Calculated properties

formula	space group	case	functional	result
MgV4O5	I4/mmm, #139	gap: HSE06, wavelength: 589, thickness: 500	an independent-particle absorption spectrum (r2SCAN, shifted to HSE06's gap)	calculated blueshift of the optical absorption onset from the electronic band gap 0.34 eV; polarization-dependent absorption edge shift 0.31 eV; α at λ = 589 nm 0.00 per μm; theoretical maximum solar cell efficiency for a film 500 nm thick 2.3 %; Abbe's number 17.0
AgInP2Se6	P-31c, #163	gap: G0W0, wavelength: 475, thickness: 500	an independent-particle absorption spectrum (r2SCAN+rVV10, shifted to G0W0's gap)	calculated blueshift of the optical absorption onset from the electronic band gap 0.61 eV; refractive index at a wavelength of 475 nm 3.46; Δn(475 nm) 0.528
Mg2NiH4	C2/c	gap: own, wavelength: 589, thickness: 500	r²SCAN	calculated blueshift of the optical absorption onset from the electronic band gap 0.29 eV; calculated Kane energy EP of the lowest direct interband transition 0.03 eV; refractive index at a wavelength of 589 nm 3.07; Δn(589 nm) 0.092
In4AsP3	I-42m	gap: G0W0, wavelength: 589, thickness: 500	an independent-particle absorption spectrum (r2SCAN, shifted to G0W0's gap)	calculated blueshift of the optical absorption onset from the electronic band gap 0.05 eV; refractive index at a wavelength of 589 nm 3.50; Δn(589 nm) 0.002
LiBO2	P212121	gap: HSE06, wavelength: 193, thickness: 500	an independent-particle absorption spectrum (r2SCAN, shifted to HSE06's gap)	calculated blueshift of the optical absorption onset from the electronic band gap 0.48 eV; refractive index at a wavelength of 193 nm 1.74; Δn(193 nm) 0.009
calcium silicon nitride	I-42d, #122	gap: HSE06, wavelength: 589, thickness: 500	an independent-particle absorption spectrum (r2SCAN, shifted to HSE06's gap)	calculated blueshift of the optical absorption onset from the electronic band gap 0.18 eV; polarization-dependent absorption edge shift 0.02 eV; α at λ = 589 nm 0.00 per μm; theoretical maximum solar cell efficiency for a film 500 nm thick 0.0 %; Abbe's number 34.4
KInBr2	Pnma, #62	gap: G0W0, wavelength: 589, thickness: 500	an independent-particle absorption spectrum (r2SCAN+rVV10, shifted to G0W0's gap)	calculated blueshift of the optical absorption onset from the electronic band gap 0.06 eV; refractive index at a wavelength of 589 nm 2.05; Δn(589 nm) 0.145
caesium oxide	P21/c, #14	gap: HSE06, wavelength: 405, thickness: 500	an independent-particle absorption spectrum (r2SCAN+rVV10, shifted to HSE06's gap)	calculated blueshift of the optical absorption onset from the electronic band gap 0.54 eV; polarization-dependent absorption edge shift 0.16 eV; α at λ = 405 nm 3.03 per μm; theoretical maximum solar cell efficiency for a film 500 nm thick 5.5 %; refractive index at a wavelength of 405 nm 2.60; Δn(405 nm) 0.465
CsLiCd3O4	Cm, #8	gap: HSE06, wavelength: 450, thickness: 500	an independent-particle absorption spectrum (r2SCAN, shifted to HSE06's gap)	calculated blueshift of the optical absorption onset from the electronic band gap 0.12 eV; refractive index at a wavelength of 450 nm 2.22; Δn(450 nm) 0.088
TlCa2TaO6	P21/c, #14	gap: HSE06, wavelength: 589, thickness: 500	an independent-particle absorption spectrum (r2SCAN+rVV10, shifted to HSE06's gap)	calculated blueshift of the optical absorption onset from the electronic band gap 0.45 eV; polarization-dependent absorption edge shift 0.01 eV; α at λ = 589 nm 0.00 per μm; theoretical maximum solar cell efficiency for a film 500 nm thick 0.0 %; refractive index at a wavelength of 589 nm 2.16; Δn(589 nm) 0.038
NaMgFeF6	P-31c, #163	gap: HSE06, wavelength: 589, thickness: 500	an independent-particle absorption spectrum (r2SCAN+U, shifted to HSE06's gap)	calculated blueshift of the optical absorption onset from the electronic band gap 0.02 eV; polarization-dependent absorption edge shift 0.02 eV; α at λ = 589 nm 0.00 per μm; theoretical maximum solar cell efficiency for a film 500 nm thick 0.0 %; Abbe's number 50.5
magnesium pyrosulfate	P21, #4	gap: G0W0, wavelength: 589, thickness: 500	an independent-particle absorption spectrum (r2SCAN, shifted to G0W0's gap)	calculated blueshift of the optical absorption onset from the electronic band gap 0.82 eV; refractive index at a wavelength of 589 nm 1.49; Δn(589 nm) 0.007